RuWN2 (ruthenium tungsten nitride) in P3m1, (11-20)-oriented surface, slab thickness = 7.1 Å; PBE; density of states within about 0.2 eV of the Fermi level: 0.562 states/eV per atom
rock-salt CaTe in Fm-3m, (110) surface, 8.9 Å film; HSE06; calculated smallest direct gap: 2.627 eV
WMoSi4 (tungsten molybdenum silicide) in C2/m, (100)-oriented surface, slab thickness = 11.7 Å; LDA; mean distance to the nearest neighbour: 2.531 Å; distance between the film's outermost nuclei: 10.16 Å; shortest distance between two atoms: 2.489 Å
KNaPdH4 (potassium sodium palladium hydride) in I-4m2; PBEsol; transverse speed of sound in a polycrystal: 1.773 km/s; elastic Debye temperature: 235.9 K
WMoS3Se in Pm; optB86b-vdW (remark: doubtful); mean electron effective mass: 0.57 m_e
quartz-type germania, (0001)-oriented surface, slab thickness = 7.7 Å; PBE; mean distance to the nearest neighbour: 1.784 Å; distance between the film's outermost nuclei: 5.627 Å; shortest distance between two atoms: 1.757 Å
trigonal Te in P3121, Bi substituting for Te, 1 in 27; r²SCAN; calculated gap between filled and empty levels: 0.000 eV
molybdenum phosphide in P3m1, sulfur incorporated on the phosphorus sublattice (S_P), (0001)-oriented, in-plane biaxial strain of -0.8%, 1 of 18 sites doped; PBEsol (remark: doubtful: it includes the strain energy of another functional's geometry); substitution energy: 0.44 eV
NbMoS4 (niobium molybdenum sulfide) in Cm, isolated sheet, 2L; PBE+D3(BJ); cleavage energy: 0.62 J/m2
CdHgTe2 (cadmium mercury telluride) in R3m, (11-20)-oriented surface, slab thickness = 4.7 Å; rSCAN; electron affinity: 3.68 eV
Si8GeC5Sn2 in P3m1; PBE; density: 4.018 g/cm³; mean distance to the nearest neighbour: 2.037 Å; lattice constant a: 3.131 Å; lattice constant c: 28.96 Å; mean distance from Ge to its 4 nearest neighbours: 2.095 Å; mean distance from C to its 4 nearest neighbours: 1.946 Å
kotulskite (palladium monotelluride); LDA; density of states within about 0.4 eV of the Fermi level: 0.514 states/eV per atom